DFT-PBEsol run on Sc3C4 (I4/m), (100) slab finished: specific surface energy = 1.86 J/m2
strained cells' levels (r2SCAN, without spin-orbit coupling) run on CdZnSeS (R3m) finished: valence-band deformation potential = 2.6 eV
r2SCAN+rVV10 run on BP (P63mc), (10-10) surface finished: IP = 5.62 eV
strained cells' stresses (r2SCAN) run on In2MgCu2S5 (Cm) finished: longitudinal modulus M passed to AMSET = 103 GPa
r2SCAN's bands fitted to HSE06's (with spin-orbit coupling) run on Ga2TlNaTe4 (P4/mcc), temperature: 600, bands: hse06, doping: 21 finished: band gap Eg used in the calculation (HSE06 including spin–orbit interaction, overlap counted as negative) = 1.24 eV
DFT-r2SCAN run on SnCaN2 (Fd-3m) finished: modulus of rigidity = 104 GPa, elastic modulus = 256 GPa
DFT-r2SCAN run on rock-salt ThGe finished: computed energy gap = 0.00 eV
DFT-r2SCAN run on ZnMg2N2 (P63/mmc), (10-10) slab finished: IP = 3.40 eV
r2SCAN+rVV10 run on U3BaK4O12 (Fmm2) finished: modulus of rigidity = 26 GPa, elastic modulus = 69 GPa
DFT-PBEsol run on TcNbTiHf (F-43m) finished: atomic volume = 16.7 Å³ per atom
DFT-r2SCAN run on SnRhNd (P-62m) finished: modulus of rigidity = 34 GPa, elastic modulus = 93 GPa
DFT-r2SCAN run on IrRh3Sc4 (Im-3m), (321) slab finished: specific surface energy = 2.01 J/m2
r2SCAN+rVV10 run on InSI (R3m) finished: atomic volume = 29.1 Å³ per atom
DFT-r2SCAN run on Ho2NiGe6 (Amm2) finished: crystallographic density Dx = 8.08 g/cm3, formation energy with respect to competing phases = 20 meV/atom, density of states at the Fermi energy = 0.21 per eV per atom
DFT-r2SCAN run on Hf2O3 (P-4m2) finished: atomic volume = 11.0 Å³ per atom
r2SCAN+U run on AuCoO2 (P63/mmc) finished: atomic volume = 11.0 Å³ per atom